r2SCAN gives MgV2O5 (Cmcm, #63) (+2.4% axial strain along [001] at fixed cross-section) a mean nearest-neighbour distance of 1.809 Å, a shortest O–neighbor distance in the first coordination shell of 1.634 Å and a distance from oxygen to the furthest atom in its first coordination sphere of 2.038 Å.